Computed values

a substitutional fluorine impurity (F_O) in amorphous In-Ga-Zn-O of composition In:Ga:Zn = 2:1:2 (site-averaged value) was studied in r2SCAN (remark: a learned potential made the glass; not checked against measurements; a lower hop is often missed; one hop doesn't show how mobile it is), where its lowest single-hop barrier (charge +1, F moves to another place) equals 1.41 eV.
Within HSE06 on r2SCAN geometries, an O atom (bonded to 2 In and 1 Zn at 1.95 to 2.12 Å) in amorphous In-Ga-Zn oxide (In:Ga:Zn = 2:1:3) (defect-free, quenched sample 3) (remark: such values missed their lab check; a learned potential made the glass) is found to have a quadrupole coupling C_Q of ¹⁷O of 5.08 MHz.
Within HSE06-D3(BJ)//r2SCAN+rVV10, the etch step NF3(g) → F (on 1 In) + NF2 (on 1 As) (NF3 breaking its N-F bond) on adsorbate-free In0.5Ga0.5As(110) (1.46 nm² surface cell) (remark: not checked against measurements; the alloy is an ordered stand-in) is found to have an adsorption energy before reaction (negative if bound) of -0.15 eV and a reaction energy (from the separated reactants to the product) of -1.66 eV.
Fe migration by the vacancy mechanism in VN (space group P-6m2) (on V's site, paired with a vacancy of V) was studied in r2SCAN (remark: not checked against measurements), where its solute-vacancy binding energy (positive if they attract) equals 0.11 eV.
Within DD-RSH-CAM, an As-on-Zn substitution (AsZn) in sphalerite (ZnS) is found to have a distance from the As atom to its nearest neighbour, S (charge 0) of 2.39 Å, a displacement of the As atom from the lattice site (charge 0) of 0.79 Å, a distance from the As atom to its nearest neighbour, S (charge -1) of 2.41 Å, a displacement of the As atom from the lattice site (charge -1) of 0.88 Å, a distance from the As atom to its nearest neighbour, S (charge -2) of 2.46 Å and a displacement of the As atom from the lattice site (charge -2) of 1.33 Å.
The Y-Mg pair (YAl–MgAl) in AlN (charge 0, spin 1/2, about Cs symmetry, nucleus: N with 4 Al at 1.85 to 1.91 Å, 2.8 Å from the atom with the most spin, mean of 2 alike) was studied in HSE06, where its principal ¹⁴N hyperfine value (smallest in size) equals -0.21 MHz, its principal ¹⁴N hyperfine value (middle in size) equals -0.22 MHz, its principal ¹⁴N hyperfine value (largest in size) equals 7.68 MHz and its core-polarization part of the isotropic ¹⁴N hyperfine coupling equals -2.48 MHz.
N migration by the interstitial mechanism in Ti2AlC (space group P63/mmc) (in the fastest direction, within the (001) plane, under 1 bar of N2, as if the solution stayed dilute and no compound formed) was studied in r2SCAN+rVV10 + harmonic transition-state theory on rescaled r2SCAN geometries and vibrations (remark: not checked against measurements; reaching this path from the most stable site may cost more; beyond the dilute limit, so only a formal value), where its log10 of the permeability in atoms/(m s) (100 °C) equals 20.3, its log10 of the permeability in atoms/(m s) (400 °C) equals 19.4 and its log10 of the permeability in atoms/(m s) (800 °C) equals 19.0.
β-Si3N4(10-10) terminated by 4.5 NH2 and 4.5 NH per nm², after substitution of 3.0 NH2 per nm² by Cl (1.32 nm² surface cell) was studied in HSE06//r2SCAN+rVV10, where its highest occupied level of the slab's upper half (relative to vacuum) equals -6.33 eV and its lowest unoccupied level of the slab's upper half (relative to vacuum) equals -1.09 eV.